First-principles data

We ran r2SCAN+rVV10 on trirutile Ta₂VO₆ and found that its heat of formation is -3.02 eV/atom.